1. SrBePaN3 (strontium beryllium protactinium nitride) (P21/m): r²SCAN+SOC band gap Eg including spin-orbit coupling (r2SCAN) 1.96 eV